Computed values

According to PBEsol, trigonal SrNiSO6 (#149) has an electron effective mass of 2.70 m_e.
According to r2SCAN, triclinic Cs3KAg4O4 (#1) has an electron effective mass of 1.32 m_e.
According to PBEsol, tetragonal InBN2 (#122) has an electron effective mass of 0.32 m_e.
According to r2SCAN, InGaAl2SbAs3 (Cm) has an electron effective mass of 0.08 m_e.
According to r2SCAN, rhombohedral InGa2Al2N5 (#160) has an electron effective mass of 0.21 m_e.
According to BEEF-vdW, triclinic AgAuN4Te2 (#2) has an electron effective mass of 0.85 m_e.
At the SCAN+rVV10 level, rhombohedral Sn2ZrSiO6 (#146) shows an electron effective mass of 0.98 m_e.
At the LDA level, monoclinic BaSrBiSbO6 (#8) shows an electron effective mass of 0.41 m_e.